Q: What does MACE-MPA-0 (machine-learned potential) give for BaCaHf2O6 (P4mm)?
A: The elastic constant C44 is 25.66 GPa, the Poisson's ratio (Hill average) is 0.330, the longitudinal speed of sound in a polycrystal is 5.457 km/s, the transverse speed of sound in a polycrystal is 2.752 km/s and the elastic Debye temperature is 376.5 K.

Task: estimate the PET-OMat-S (machine-learned potential) result for Sr10As5ClBr4 (R-3m).
Answer: elastic constant C44 12.25 GPa

Q: What does PET-OMat-S (machine-learned potential) give for Ga$_{5}$BAs$_{6}$ (P3m1, trigonal)?
A: The elastic constant C44 is 36.77 GPa, the Poisson's ratio (Hill average) is 0.243, the Vickers hardness (empirical estimate) is 6.149 GPa, the longitudinal speed of sound in a polycrystal is 4.867 km/s, the transverse speed of sound in a polycrystal is 2.837 km/s and the elastic Debye temperature is 333.8 K.

Q: What does PET-OMat-S (machine-learned potential) give for Al$_{2}$GaMn$_{2}$Si (P4mm, tetragonal)?
A: The elastic constant C44 is 47.85 GPa.

Task: estimate the PW91 result for fcc Ir (Fm-3m).
Answer: elastic constant C44 253.8 GPa
In the lab, it shows a C44 of 256 GPa (fcc, 298 K).

Task: estimate the SevenNet-0 (machine-learned potential) result for Al$_{2}$YLaO$_{6}$ (P$\bar{3}$m1, trigonal).
Answer: elastic constant C44 106.6 GPa

Q: What does SevenNet-0+D3(BJ) (machine-learned potential) give for ordered AlSe$_{0.5}$S$_{0.5}$ (P$\bar{6}$m2, hexagonal)?
A: The elastic constant C44 is 5.44 GPa.

Q: What does PET-OMat-S (machine-learned potential) give for LiCs$_{2}$SbI$_{6}$ (P4/mmm, tetragonal)?
A: The elastic constant C44 is 2.96 GPa.

Q: What does PET-OMAD-S (machine-learned potential) give for ordered Ta$_{0.5}$Nb$_{0.5}$N (P$\bar{6}$, hexagonal)?
A: The elastic constant C44 is 190.7 GPa, the Poisson's ratio (Hill average) is 0.252, the longitudinal speed of sound in a polycrystal is 6.721 km/s, the transverse speed of sound in a polycrystal is 3.869 km/s and the elastic Debye temperature is 570.2 K.

Q: What does PET-OMat-S (machine-learned potential) give for CoNiRu$_{2}$ (R$\bar{3}$m, rhombohedral)?
A: The elastic constant C44 is 118.4 GPa, the Poisson's ratio (Hill average) is 0.262, the longitudinal speed of sound in a polycrystal is 6.066 km/s, the transverse speed of sound in a polycrystal is 3.445 km/s and the elastic Debye temperature is 492.1 K.

Task: estimate the MACE-MPA-0 (machine-learned potential) result for TiZn$_{2}$GeO$_{6}$ (R3, rhombohedral).
Answer: elastic constant C44 71.80 GPa, Poisson's ratio (Hill average) 0.300, longitudinal speed of sound in a polycrystal 7.186 km/s, transverse speed of sound in a polycrystal 3.841 km/s and elastic Debye temperature 587.6 K

Q: What does EAM (force field) give for FePd6Ag (P4/mmm)?
A: The elastic constant C44 is 69.53 GPa, the Poisson's ratio (Hill average) is 0.377, the longitudinal speed of sound in a polycrystal is 4.646 km/s, the transverse speed of sound in a polycrystal is 2.062 km/s and the elastic Debye temperature is 283.4 K.

Task: estimate the SevenNet-l3i5 (machine-learned potential) result for LiLaTi2O6 (P4/mmm).
Answer: elastic constant C44 67.05 GPa, Poisson's ratio (Hill average) 0.302, longitudinal speed of sound in a polycrystal 7.781 km/s, transverse speed of sound in a polycrystal 4.143 km/s and elastic Debye temperature 604.4 K

Task: estimate the SevenNet-0 (machine-learned potential) result for Hf$_{2}$CaSrO$_{6}$ (P4/mmm, tetragonal).
Answer: elastic constant C44 67.69 GPa, Poisson's ratio (Hill average) 0.272, longitudinal speed of sound in a polycrystal 6.464 km/s, transverse speed of sound in a polycrystal 3.620 km/s and elastic Debye temperature 497.5 K

Q: What does MACE-MPA-0 (machine-learned potential) give for PbHfSi$_{2}$O$_{8}$ (I$\bar{4}$m2, tetragonal)?
A: The elastic constant C44 is 71.33 GPa.

Task: estimate the MACE-MPA-0 (machine-learned potential) result for Eu4Ag3InAs4 (P-6m2).
Answer: elastic constant C44 21.91 GPa

Task: estimate the EAM (force field) result for CoAl2 (P-3m1) (remark: doubtful: it relaxed to a cell whose proportions differ from the given one's by over 8%).
Answer: elastic constant C44 41.36 GPa, Poisson's ratio (Hill average) 0.298, longitudinal speed of sound in a polycrystal 5.957 km/s, transverse speed of sound in a polycrystal 3.196 km/s and elastic Debye temperature 434.6 K

Q: What does SevenNet-0 (machine-learned potential) give for ordered NaBa$_{1.5}$Sr$_{1.5}$ (R3m, rhombohedral)?
A: The elastic constant C44 is 5.64 GPa.

Q: What does DFT (LDA) give for ZnSnO2 (I4mm)?
A: The elastic constant C44 is 27.16 GPa.

Task: estimate the PET-OMat-S (machine-learned potential) result for MoRuN$_{2}$ (R$\bar{3}$m, rhombohedral).
Answer: elastic constant C44 138.3 GPa, Poisson's ratio (Hill average) 0.350, longitudinal speed of sound in a polycrystal 6.746 km/s, transverse speed of sound in a polycrystal 3.239 km/s and elastic Debye temperature 506.2 K

Q: What does SevenNet-0 (machine-learned potential) give for LaInGa (P-6m2)?
A: The elastic constant C44 is 9.62 GPa and the Poisson's ratio (Hill average) is 0.449.

Task: estimate the SevenNet-0 (machine-learned potential) result for TaHfCSi (R3m, rhombohedral).
Answer: elastic constant C44 88.28 GPa, Poisson's ratio (Hill average) 0.324, longitudinal speed of sound in a polycrystal 4.878 km/s, transverse speed of sound in a polycrystal 2.489 km/s and elastic Debye temperature 338.0 K

Task: estimate the SevenNet-l3i5 (machine-learned potential) result for ordered Ga$_{0.8}$Al$_{0.2}$N (R$\bar{3}$m, rhombohedral).
Answer: elastic constant C44 85.39 GPa, Poisson's ratio (Hill average) 0.299, longitudinal speed of sound in a polycrystal 7.357 km/s, transverse speed of sound in a polycrystal 3.939 km/s and elastic Debye temperature 618.8 K

Q: What does PET-OMAD-S (machine-learned potential) give for θ-TaN (P-6m2)?
A: The elastic constant C44 is 186.8 GPa.